Simulation summary

| crystal | case | functional | remark | electric quadrupole coupling constant C_Q of the O-17 nucleus [MHz] | quadrupolar asymmetry |
|---|---|---|---|---|---|
| amorphous oxide of Ga and Zn in the atomic ratio 1:1 | O atom (bonded to 1 Ga and 2 Zn; 3.60 Å from the defect) at an O vacancy holding two H (charge +2; as one H on metal and a hydroxyl; the missing O was bonded to 2 Ga and 1 Zn; nearest metals Zn at 1.7 Å, Ga at 1.8 Å, Ga at 3.0 Å, Ga at 3.1 Å and Ga at 3.6 Å) | DFT (r2SCAN) | such values missed their lab check; a learned potential made the glass; includes a lasting rearrangement of the glass | 4.62 | 0.03 |